First-principles data

[HSE06 hybrid DFT] hexagonal BN, carbon substitutional on nitrogen next to a boron-site vacancy (C_N–V_B), at the measured lattice, charge -1, spin 1/2, about C1 symmetry, nucleus: N with 3 B at 1.44 to 1.47 Å, 2.79 Å from the atom with the most spin (remark: a lower, rearranged state exists): principal ¹⁴N hyperfine value (smallest in size) = -0.64 MHz, principal ¹⁴N hyperfine value (middle in size) = -1.06 MHz, principal ¹⁴N hyperfine value (largest in size) = 3.76 MHz, core-polarization part of the isotropic ¹⁴N hyperfine coupling = -1.55 MHz
[HSE06 hybrid DFT] AlN, scandium substitutional on aluminum next to a nitrogen-site vacancy (Sc_Al–V_N), charge 0, spin 1/2, about Cs symmetry, nucleus: N with 4 Al at 1.87 to 1.89 Å, 3.62 Å from the atom with the most spin, mean of 2 alike: principal ¹⁴N hyperfine value (smallest in size) = 17.5 MHz, principal ¹⁴N hyperfine value (middle in size) = 17.7 MHz, principal ¹⁴N hyperfine value (largest in size) = 24.6 MHz, core-polarization part of the isotropic ¹⁴N hyperfine coupling = -1.93 MHz
[HSE06 hybrid DFT] wurtzite GaN in P63mc, Al on Ga's site next to interstitial F, charge 0, spin 1/2, about Cs symmetry, nucleus: N with 4 Ga at 1.93 to 1.97 Å, 2.69 Å from the atom with the most spin (remark: this charge is never the stable one): principal ¹⁴N hyperfine value (smallest in size) = 11.6 MHz, principal ¹⁴N hyperfine value (middle in size) = 11.8 MHz, principal ¹⁴N hyperfine value (largest in size) = 24.6 MHz, core-polarization part of the isotropic ¹⁴N hyperfine coupling = -4.09 MHz
[HSE06 hybrid DFT] HfO2 in Pca21, nitrogen substitutional on oxygen next to a zirconium substitutional on hafnium (N_O–Zr_Hf), charge 0, spin 1/2, on the O site with 3 Hf at a mean 2.10 Å, about C1 symmetry, nucleus: N with 2 Hf at 2.10 to 2.18 Å and 1 Zr at 2.19 Å, part of the defect and with the most spin (remark: the electron may be partly the host's own): principal ¹⁴N hyperfine value (smallest in size) = -18.0 MHz, principal ¹⁴N hyperfine value (middle in size) = -18.7 MHz, principal ¹⁴N hyperfine value (largest in size) = 92.5 MHz, core-polarization part of the isotropic ¹⁴N hyperfine coupling = -37.5 MHz
[HSE06 hybrid DFT] β-Si3N4, carbon substitutional on nitrogen next to antisite silicon on the nitrogen sublattice (C_N–Si_N), charge -1, spin 1/2, on the N site with 3 Si at a mean 1.73 Å and the N site with 3 Si at a mean 1.73 Å, about C1 symmetry, nucleus: N with 3 Si at 1.71 to 1.75 Å, 1.75 Å from the atom with the most spin (remark: this charge is never the stable one): principal ¹⁴N hyperfine value (smallest in size) = 42.5 MHz, principal ¹⁴N hyperfine value (middle in size) = 42.9 MHz, principal ¹⁴N hyperfine value (largest in size) = 48.8 MHz, core-polarization part of the isotropic ¹⁴N hyperfine coupling = -1.09 MHz